* clean InP(110), surface P atom (bonded to In, and to F and Cl of the adsorbate; 1.8 Å above the adsorbate-free surface's top heavy atom) beside reacted ClF3 (split into Cl (on In and P), 2 × F (on In) and F (on P)), adsorbed at a surface density of 0.68 × 10¹⁴ per cm²: r2SCAN on r2SCAN+rVV10 geometries (remark: other products may be lower; less sure, as electrons probably drifted into a level that the hole pulls down) q_Bader(P) with the core hole (hole charge included) 0.84 e
* IrSi (iridium monosilicide) (Pnma, no. 62), phosphorus at an interstitial site (Pᵢ), another low-energy configuration, substitutional P on the Si sublattice with the ejected Si left off-lattice, P with 6 Ir and 2 Si neighbors and 0.06 Å from the closest Si site of the perfect crystal: r2SCAN net Bader charge of phosphorus 0.09 e, phosphorus atomic volume V from Bader partitioning 12.3 Å^3
* fluorinated (1̄11) facet of m-HfO₂ (θ_F = 18.3 nm⁻²), P atom (bonded to 3 H, and to Hf of the surface) of intact adsorbed PH3, adsorbed at a surface density of 0.76 × 10¹⁴ per cm²: r2SCAN on r2SCAN+rVV10 geometries (remark: the surface is metastable, as it has a lower form; a bond of the surface opens) P Bader charge (ground state) 1.49 e, q_Bader(P) with the core hole (hole charge included) 0.33 e, number of electrons gained by the adsorbate on core-hole formation from Bader analysis, which overestimates the charge transfer 0.19